[PBEsol on HSE06 geometries] wurtzite AlN [P63mc], Ca on Al's site next to Li on Al's site, charge -2, spin 1/2, about Cs symmetry, nucleus: Al with 4 N at 1.86 to 1.90 Å, 4.5 Å from the atom with the most spin, mean of 2 alike (remark: the isotropic part lacks core polarization): ²⁷Al isotropic hyperfine coupling constant = 1.69 MHz, ²⁷Al dipolar hyperfine coupling b (A∥ = a_iso + 2b) = 1.16 MHz
[r2SCAN on HSE06 geometries] α-Al2O3 [R-3c], C on Al's site next to C on O's site, charge 0, spin 1/2, about C1 symmetry, nucleus: Al with 5 O at 1.83 to 1.98 Å and 1 C at 2.23 Å, 2.23 Å from the atom with the most spin (remark: the isotropic part lacks core polarization): ²⁷Al isotropic hyperfine coupling constant = 18.7 MHz, ²⁷Al dipolar hyperfine coupling b (A∥ = a_iso + 2b) = 4.55 MHz
[r2SCAN on HSE06 geometries] β-Ga2O3 [C2/m], Al on Ga's site next to Fe on Ga's site, charge 0, spin 5/2, on the Ga site with 6 O at a mean 2.00 Å and the Ga site with 6 O at a mean 2.00 Å, about C1 symmetry, nucleus: Al with 6 O at 1.89 to 2.00 Å, part of the defect, 3.03 Å from the atom with the most spin (remark: the isotropic part lacks core polarization): ²⁷Al isotropic hyperfine coupling constant = 1.26 MHz, ²⁷Al dipolar hyperfine coupling b (A∥ = a_iso + 2b) = 0.73 MHz
[PBEsol on HSE06 geometries] α-quartz silicon(IV) oxide, (Al_Si–Sn_Si) defect complex, charge 0, spin 1/2, about C1 symmetry, nucleus: Al with 4 O at 1.69 to 1.82 Å, part of the defect, 1.82 Å from the atom with the most spin (remark: HSE06, which gave the structure, may spread the hole too far; the isotropic part lacks core polarization): ²⁷Al isotropic hyperfine coupling constant = -24.7 MHz, ²⁷Al dipolar hyperfine coupling b (A∥ = a_iso + 2b) = 0.35 MHz
[r2SCAN on HSE06 geometries] cubic diindium trioxide, (Al_In–Mo_In) defect complex, charge +2, spin 1/2, on the In site with 6 O at a mean 2.18 Å and the In site with 6 O at a mean 2.19 Å, about C1 symmetry, nucleus: Al with 5 O at 1.83 to 1.97 Å, part of the defect, 3.53 Å from the atom with the most spin (remark: rough, as it's sensitive to the k-mesh; the isotropic part lacks core polarization): ²⁷Al isotropic hyperfine coupling constant = 4.06 MHz, ²⁷Al dipolar hyperfine coupling b (A∥ = a_iso + 2b) = 0.55 MHz